Calculated properties

[DD-r²SCANH] C6H14P4O4Te2 [P-1], -2.4% biaxial strain in the (001) plane: computed electronic band gap = 1.48 eV
[r²SCAN+rVV10] NbSn₄S₈Se₂ [P3m1]: lattice constant a = 3.638 Å, c-axis lattice parameter = 29.99 Å, crystal density = 4.745 g/cm3, mean NN distance = 2.571 Å
[r²SCAN+D3(BJ)] Cd₂FeO₃Cl [P4/nmm]: formation energy = -1.27 eV per atom
[HSE06@PBE] InTe, sheet: ionization potential (IP) = 5.76 eV
[r2SCAN] Pd₇Cu [Fm3̄m]: bulk modulus K = 182 GPa
[PBEsol+SOC] MoPt₃ [Pm3̄m], -0.75% biaxial strain parallel to (001): net magnetic moment μ = 0.36 Bohr magnetons per atom
[rev-vdW-DF2] Hf₂Sn₃S₄Se₆ [P3m1], (0001) biaxial strain, ε∥ = +1.5%, ε⊥ = 0: hole conductivity effective mass (directional harmonic mean) = 0.287 m0, E_strain = 4.581 meV per atom, average in-plane stress (tensile positive) = 2.017 GPa
[HSE06] Fe₂Pt₅Zn [I4/mmm], moments aligned ferromagnetically: computed electronic band gap = 0.00 eV
[PET-OMat-S (machine-learned potential)] Fe₅GaGe₂ [I4/mmm]: formation energy = -0.04 eV per atom
[HSE06] CaLa2O4 [Fd-3m]: atomic volume = 18.6 A^3/atom
[HSE06] TaPt₂S₃Se₃ [Cm] (remark: doubtful: it includes the strain energy of another functional's geometry): formation energy = -0.56 eV per atom
[PET-OMat-S (machine-learned potential)] Ni₂Cu [P3̄m1], +0.75% biaxial strain parallel to (0001): atomic volume = 11.2 A^3/atom
[PBEsol] LiCrSe₂ [P3̄m1]: atomic volume = 17.7 A^3/atom
[r2SCAN] Na₂Ni₅Ge₄O₁₄ [P1̄]: net magnetic moment μ = 0.08 Bohr magnetons per atom
[PET-OMat-S (machine-learned potential)] FeRhCu₂ [P4/mmm]: bulk modulus K = 154 GPa
[OFR2] SrPbMo₂O₈ [I4̄], uniaxially strained by -1.6% along [001]: computed Eg^dir = 3.214 eV
[r²SCAN+rVV10] CSe2 [Pa-3] (remark: without LO-TO splitting): ω_max(Γ) = 1311 1/cm
[PBEsol] Ca₂Cu₂ZnO₂S₂ [I4/mmm], +3% biaxial strain parallel to (100): atomic volume = 14.8 A^3/atom
[HSE06+D3] C₄H₁₂Br₄FeAs [F4̄3m] (remark: doubtful): CBM effective mass = 3.43 m0
[LDA] Cu₃AgPb₂Te₆ [P1], uniaxially strained by -1.5% along [001]: mean density of states in a window of roughly ±0.4 eV centred on EF = 0.520 states/eV per atom
[PBEsol] Li₁₄P₂N₆O₃ [P3̄], -1.2% biaxial strain parallel to (0001): E_strain = 1.930 meV per atom, average in-plane stress (tensile positive) = -2.520 GPa
[PBEsol] MnNF [Pmn2₁], 4 GPa (remark: doubtful: it relaxed to a cell whose proportions differ from the given one's by over 8%): mean density of states in a window of roughly ±0.2 eV centred on EF = 0.524 states/eV per atom, largest on-site spin moment = 1.635 μB
[r2SCAN] V2Au [I4/mmm]: crystal density = 11.30 g/cm3, mean NN distance = 2.624 Å, lattice constant a = 2.624 Å, c-axis lattice parameter = 12.76 Å, average distance from the V site to its 12 nearest neighbors = 2.743 Å
[HISS] W3GaC2 [P63/mmc]: mean density of states in a window of roughly ±0.4 eV centred on EF = 0.470 states/eV per atom
[PBEsol] Sc₂RuAu [P4/mmm]: mean density of states in a window of roughly ±0.4 eV centred on EF = 0.526 states/eV per atom
[LDA (VWN)] MgRh4CoGa2 [P4/mmm]: net magnetic moment μ = 0.38 Bohr magnetons per atom
[HSE06+D3(BJ)] C₆H₄S₄ [P2₁/c], 3 GPa: computed electronic band gap = 1.87 eV
[AM05] SrAg₄ [I4/mmm], +1.6% biaxial strain parallel to (100): mean density of states in a window of roughly ±0.2 eV centred on EF = 0.366 states/eV per atom, E_strain = 0.720 meV per atom, average in-plane stress (tensile positive) = 0.286 GPa
[optB88-vdW] CoCl₂ [P3̄m1]: G_VRH = 12.14 GPa, Young's modulus (Voigt–Reuss–Hill average) = 31.85 GPa, largest on-site spin moment = 2.507 μB, energy relative to the R3̄m phase = -2.49 meV per atom, isotropic Poisson ratio (VRH) = 0.312 [experiment: CoCl2 (rhombohedral, R-3m): ordered moment = 3.1 μB (for Co, neutron diffraction)]
[rVV10] C₂₀H₁₉NO₄ [P1̄], (010) biaxial strain, ε∥ = -3.6%, ε⊥ = 0: computed electronic band gap = 1.87 eV
[MACE-MPA-0 (machine-learned potential)] RuRh3Al4 [P4/mmm] (remark: without LO-TO splitting): ω_max(Γ) = 366 1/cm
[GAM] W2Mo2CrN5 [P3m1], +0.75% uniaxial strain along [0001]: atomic volume = 9.9 A^3/atom